DFT results

- Al2Mg2Se5 in P-3m1, Zn on the Al site (ZnAl), on 1 of 8 sublattice sites: sX-LDA (remark: doubtful) cell spin magnetic moment 0.000 Bohr magnetons, largest atomic spin magnetic moment 0.000 Bohr magnetons
- BeAs2 in P2_1/c, neutral native As interstitial (As_i), 48-atom host supercell: SCAN+rVV10 cell spin magnetic moment 1 Bohr magnetons, largest atomic spin magnetic moment 0.305 Bohr magnetons
- Cd3Mg3S4Te2 in P3m1, neutral Cd vacancy (VCd) (next to 1 S and 3 Te), 48-atom host supercell: MGGAC (remark: doubtful) cell spin magnetic moment 0.238 Bohr magnetons, largest atomic spin magnetic moment 0.033 Bohr magnetons
- wolframite-type GaTaO4 in P2/c, Ni substituting for Ga, 25% Ni: PBEsol cell spin magnetic moment 1 Bohr magnetons, largest atomic spin magnetic moment 0.740 Bohr magnetons
- AgBC4N4 (silver tetracyanoborate) in P-43m, Ru on the Ag site (RuAg), on 1 of 4 sublattice sites: r²SCAN+rVV10 cell spin magnetic moment 3 Bohr magnetons, largest atomic spin magnetic moment 1.847 Bohr magnetons
- RuLaBa2O6 in P-1, Zr on the La site (ZrLa), on 1 of 4 sublattice sites: r2SCAN (remark: not the ground state) cell spin magnetic moment 11 Bohr magnetons, largest atomic spin magnetic moment 1.723 Bohr magnetons
- ZrW2O8 (zirconium tungstate) in Pmn2_1, Ta on the Zr site (TaZr), on 1 of 4 sublattice sites: PBEsol (remark: doubtful: the moment doesn't fit the electron count, so bands are partly filled on this k-mesh) cell spin magnetic moment 0.749 Bohr magnetons, largest atomic spin magnetic moment 0.140 Bohr magnetons
- Mg3N2 (magnesium nitride) in Ia-3, Co on the Mg site (CoMg), on 1 of 24 sublattice sites: PBEsol cell spin magnetic moment 3 Bohr magnetons, largest atomic spin magnetic moment 2.128 Bohr magnetons
- AlNbO4 (aluminum niobate) in P2/c, neutral antisite Nb on the Al sublattice (NbAl), 48-atom host supercell: LDA cell spin magnetic moment 1.997 Bohr magnetons, largest atomic spin magnetic moment 0.785 Bohr magnetons
- ZnGd2O4 in C2/m, Al on the Zn site (AlZn), on 1 of 4 sublattice sites: PBEsol cell spin magnetic moment 55 Bohr magnetons, largest atomic spin magnetic moment 6.848 Bohr magnetons
- MoRaF6 in R-3m, O on the F site (OF), on 1 of 18 sublattice sites: PBEsol cell spin magnetic moment 5 Bohr magnetons, largest atomic spin magnetic moment 1.210 Bohr magnetons
- Al3GaInAs5 in Cm, neutral As vacancy (VAs) (site 4 of 5), 30-atom host supercell: PBEsol (remark: doubtful) cell spin magnetic moment 0.333 Bohr magnetons, largest atomic spin magnetic moment 0.032 Bohr magnetons
- Gd2Mo3O12 in P-421m, S substituting for O (site 3 of 4), 1 in 24: PBEsol cell spin magnetic moment 28 Bohr magnetons, largest atomic spin magnetic moment 6.860 Bohr magnetons
- ilmenite-type calcium stannate, Cd on the Sn site (CdSn), on 1 of 6 sublattice sites: PBEsol cell spin magnetic moment 2 Bohr magnetons, largest atomic spin magnetic moment 0.204 Bohr magnetons
- MnTl2SiSe4 in I-42m, neutral Si vacancy (VSi), 32-atom host supercell: PBEsol (remark: not the ground state) cell spin magnetic moment 16 Bohr magnetons, largest atomic spin magnetic moment 4.032 Bohr magnetons
- AuLiS2 in C2/m, P on the S site (PS), x_P = 12.5%: PBEsol (remark: doubtful: the moment doesn't fit the electron count, so bands are partly filled on this k-mesh) cell spin magnetic moment 0.593 Bohr magnetons, largest atomic spin magnetic moment 0.140 Bohr magnetons